| formula | case | theory | remark | result |
|---|---|---|---|---|
| Ni(iPr-dad)2 adsorbed on Ni/Si-terminated NiSi(111) precovered with 1.3 N(CH3)2 per nm² | 1.54 nm² cell, iPr-dad: 1,4-diisopropyl-1,4-diazabutadiene | rev-vdW-DF2 | - | d_min(C–Si), adsorbate C to surface Si 2.10 Å; maximum C-C bond length within the adsorbate 1.54 Å; d_max(Ni-N) within the adsorbate 1.93 Å; d_max(C-N) within the adsorbate 1.48 Å |
| CO2 on CO-precovered (9.7 nm⁻²) Si-terminated tetragonal MoSi2(112) | 1.24 nm² cell | rev-vdW-DF2 | the surface itself rearranges; the layer rearranges into a higher form than its reference, and a lower one may exist; an adsorbed state may be short-lived; the layer has a lower arrangement that the search missed; may include a further rebuilding of the surface | d_min(C–Si), adsorbate C to surface Si 1.99 Å; d_min(O–Si), adsorbate O to surface Si 1.73 Å; d_max(O-C) within the adsorbate 1.38 Å |
| CH2CO on the Si-terminated RhSi(011) surface (MnP type, axes b < a < c) with a precoverage of 15.2 Si per nm² | 1.58 nm² cell | rev-vdW-DF2 | - | d_min(C–Si), adsorbate C to surface Si 1.91 Å; d_min(O–Si), adsorbate O to surface Si 1.69 Å; intra-adsorbate C–H bond length 1.09 Å; C–C bond length in the adsorbate 1.34 Å; intra-adsorbate C–O bond length 1.39 Å |